First-principles data

Within LDA (VWN), Pt₂Co₃ [R3̄m] is found to have a total magnetic moment per atom of 1.2 μB per atom.
Within GAM, CrAuSe₄ [P2/m] is found to have a total magnetic moment per atom of 0.0 μB per atom.
Pt₈NiAu [P4/m] was studied in HISS (remark: doubtful), where its total magnetic moment per atom equals 0.5 μB per atom.
CoPt₃O₆ [Cmmm] was studied in HSE06 (remark: not the ground state), where its total magnetic moment per atom equals 0.3 μB per atom.
CaGd₂InS [P4/mmm] was studied in PBEsol (remark: not the ground state), where its total magnetic moment per atom equals 2.9 μB per atom.
Within MS-PBEl, NdHI2 [P63/mmc] is found to have a total magnetic moment per atom of 0.8 μB per atom.
Within PBEsol, LaCo [Cmcm] is found to have a total magnetic moment per atom of 0.2 μB per atom.
Within vdW-DF-C09, Rb₄IrO₄ [C2/m] is found to have a total magnetic moment per atom of 0.3 μB per atom.
Within HISS, defect chalcopyrite cobalt thiogallate is found to have a total magnetic moment per atom of 0.4 μB per atom.
Within HSE06, MnFe₂Ge₃ [Cmmm] is found to have a total magnetic moment per atom of 1.4 μB per atom.
Within PBEsol, Cd₂MnS₃ [P6₃mc] (using the Cd₂ZnS₃ cell parameters) is found to have a total magnetic moment per atom of 0.8 μB per atom.
Ag2MnPbS4 [I-42m] was studied in r2SCAN, where its total magnetic moment per atom equals 0.4 μB per atom.
Within r2SCAN+SOC, L21 HfCo₂Ga is found to have a total magnetic moment per atom of 0.3 μB per atom. When it is measured, the saturation moment per atom is 0.135 μB (at 4.2 or 5 K).
Within PBEsol, NdOs₂Al₂B [P4/mmm] (remark: doubtful) is found to have a total magnetic moment per atom of 0.6 μB per atom.
V₂MnFeRu₄ [I4/mmm] was studied in r2SCAN, where its total magnetic moment per atom equals 1.0 μB per atom.
Within r2SCAN, Fe9Ge [C2/m] is found to have a total magnetic moment per atom of 2.3 μB per atom.
layered perovskite Sr₂VO₄ (biaxial ε∥ = +3%, (001) plane) was studied in r2SCAN, where its total magnetic moment per atom equals 0.1 μB per atom.
Within PBEsol+SOC, Ni₇Au [Fm3̄m] is found to have a total magnetic moment per atom of 0.5 μB per atom.
Within r2SCAN0, CaMnTe₂O₈ [C2/m] is found to have a total magnetic moment per atom of 0.2 μB per atom.
Within PBEsol+SOC, IrPtRu₂Ni₄Si₄ [I4mm] is found to have a total magnetic moment per atom of 0.0 μB per atom.
TiPt2Se4Te2 [P-3m1] was studied in LDA (VWN), where its total magnetic moment per atom equals 0.0 μB per atom.